Simulation summary

- LaCmPo$_6$ (Amm2): r2SCAN+rVV10 mean Bader basin volume (La) 23.5 Å³, mean Bader basin volume (Cm) 22.6 Å³, mean Bader basin volume (Po) 38.5 Å³
- Mg2Ag3Zn2 (C2/m): r²SCAN elastic constant (C46) 3.9 GPa
- Ga$_2$IrNiFe$_2$Mn$_2$ (P-4m2): r²SCAN volume 12.6 Å³/atom
- AgCaSb (Pnma): r²SCAN calculated least direct gap with spin-orbit coupling 0.50 eV
- CaCu5-type Fe$_5$Gd: r²SCAN mean Bader basin volume (Gd) 17.2 Å³, mean Bader basin volume (Fe) 14.7 Å³
- Pt$_4$MgY$_2$Si$_3$ (P-4m2): r²SCAN permittivity at 633 nm (ε1) -4.0, permittivity at 633 nm (ε2) 10
- ScCrO2Cl2 (Pmm2): r2SCAN+U+rVV10 quadrupole coupling size (Cr) 8.55 MHz, highest NQR line (Cr) 4.40 MHz
- Zr$_2$ScAs (Cmcm): r²SCAN calculated band gap 0.00 eV
- UTl$_2$F$_6$ (Immm): r2SCAN+U field gradient Vzz (Tl) -3.45 ×10²¹ V/m², field gradient's asymmetry (Tl) 0.91
- La2YSn7 (Cmmm): r²SCAN unscreened plasma energy of free electrons 3.58 eV, least unscreened plasma energy over polarisations 1.93 eV, lowest plasmon 13.35 eV, plasmonic quality −ε1/ε2 at 633 nm 0.15, sunlight absorbed by an opaque piece 36 %, daylight through a 10 nm film 20 %
- Na$_2$Cu(C$_5$O$_5$)$_2$·6H$_2$O (P-1): r2SCAN+rVV10 energy above hull 167 meV/atom, cohesive energy 4.79 eV/atom, density 2.07 g/cm³
- Cs2Hg2SnCl4 (I4/mmm): r2SCAN+rVV10 field gradient Vzz (Cs) 2.34 ×10²¹ V/m², field gradient's asymmetry (Cs) 0.00, quadrupole coupling size (Cs) 0.194 MHz, highest NQR line (Cs) 0.042 MHz, field gradient Vzz (Sn) -27.8 ×10²¹ V/m², field gradient's asymmetry (Sn) 0.00